DFT results

When Ag17 La2 (R-3m) is calculated with rev-vdW-DF2, the density of states within about 0.4 eV of the Fermi energy is 0.459 states/eV per atom.
When Au2 In2 Sb1 Sn1 (Pmm2) is calculated with PBE, the density of states within about 0.4 eV of the Fermi energy is 0.409 states/eV per atom.
We ran PBEsol on Sc5 Sn3 (P6_3/mcm) and found that its density of states within about 0.4 eV of the Fermi energy is 0.764 states/eV per atom.
When S8 Ta3 W1 (Imm2) ((010) plane strained biaxially by +2.4%, remaining dimensions unchanged) is calculated with PBE+D3(BJ) (remark: doubtful), the density of states within about 0.4 eV of the Fermi energy is 0.515 states/eV per atom.